CrMnSe2 in P-3m1
functional: DFT-PBE
remark: not the ground state
V/N: 18.5 Å³/atom

YInCl2 in R3m, two-dimensional (2D) nanosheet, 2 layers
functional: PBE+D3(BJ)
density of states within about 0.2 eV of the Fermi energy: 0.996 states/eV per atom

Ga5As4Sb in Cm, gallium-site silicon (site 5 of 5), 1 in 15
functional: DFT-PBEsol
calculated E_LUMO − E_HOMO: 0.000 eV

TiCoSi in P31m, neutral Co-on-Ti antisite, 27-atom cell
functional: vdW-DF-C09
density of states within about 0.4 eV of the Fermi energy: 0.744 states/eV per atom

CoNiGeSi in Pmn21, (010) surface, 10.6 Å film
functional: DFT-r2SCAN
remark: doubtful: it includes the strain energy of another functional's geometry
surface energy γ: 2.34 J m⁻²

Cs2PdI2Br4 in I4/mmm
functional: DFT-r2SCAN
heat of formation: -1.25 eV per atom

geikielite (MgTiO3) in R-3
functional: DFT-r2SCAN
calculated electronic band gap: 4.06 eV
expt.: band gap = 3.7 eV (geikielite)

monoclinic Li2ZrO3 in C2/c, (010) surface, 4.5 Å film
functional: DFT-PBEsol
CBM depth below vacuum: 2.93 eV

HfTi2SiO8 in C222
functional: DFT-PBE
V/N: 11.6 Å³/atom

Pb2SeTe(110) surface in P4mm, 12.7 Å film
functional: DFT-PBEsol
ionization potential (IP): 4.55 eV

In2Al5PAs6 in Cm
functional: PET-OMAD-S (machine-learned potential)
V/N: 23.9 Å³/atom

spinel MnFe2O4
functional: DFT-PBE
remark: not the ground state; doubtful
density of states within about 0.4 eV of the Fermi energy: 1.040 states/eV per atom
spin polarization ratio near the Fermi energy: -4.62 %

Al3GaP4 in P-43m
functional: DFT-PBEsol
volumetric mass density: 2.796 g/cc
nearest-neighbor distance averaged over all atoms: 2.365 angstrom
a-axis length: 5.464 angstrom
Al–neighbour distance averaged over the 4 closest atoms: 2.366 angstrom
Ga–neighbour distance averaged over the 4 closest atoms: 2.364 angstrom

Al2PSb in P3m1
functional: LAK
remark: doubtful: it includes the strain energy of another functional's geometry
heat of formation: -0.37 eV per atom

Sb4SSeTe4, two-dimensional (2D) nanosheet
functional: DFT (LDA)
remark: doubtful
CBM depth below vacuum: 4.89 eV

HfZrO4 in P-4m2, neutral missing zirconium atom, 24-atom cell
functional: DFT-r2SCAN
net magnetic moment of the simulation cell (spin only): 4 Bohr magnetons
highest spin moment of any atom: 0.675 Bohr magnetons

VNbO4 in P-421m
functional: SevenNet-l3i5 (machine-learned potential)
incompressibility: 205 GPa

Si(110) surface in C2/m, 13.9 Å film, hydrogen-capped
functional: DFT (LDA)
CBM depth below vacuum: 3.66 eV

TiN in P63/mmc, (10-10) surface, 10.1 Å film
functional: DFT-PBEsol
nearest-neighbor distance averaged over all atoms: 2.059 angstrom
separation of the film's two opposite outermost atomic planes: 8.735 angstrom
closest atom–atom distance: 2.012 angstrom

Sn3Si2GeO12 in P2
functional: DFT-PBE
remark: doubtful: the cell and its end members may not have kept one structure
enthalpy of mixing ΔH_mix from the P2 end members SnSiO4 and SnGeO4: 3.114 meV/atom

InGaTe2 in R-3m, neutral Ga-on-Te antisite, 28-atom cell
functional: DFT (LDA)
density of states within about 0.4 eV of the Fermi energy: 0.364 states/eV per atom

Cd3HgS4 in Amm2
functional: DFT-r2SCAN
a-axis length: 4.174 angstrom
unit-cell parameter b: 8.339 angstrom
lattice constant c: 11.78 angstrom

TaNbO5 in P2_1/m
functional: HSE06@PBE
calculated electronic band gap: 4.01 eV

Y3ScIn4Al4N12 in P3m1, nitrogen-site oxygen (site 4 of 6), 1 in 12
functional: DFT-PBEsol
a-axis length: 6.372 angstrom
lattice constant c: 7.821 angstrom
⟨dNN⟩ (dopant site, 6-fold coordination): 2.338 angstrom
relative change in mean atomic volume: -0.281 %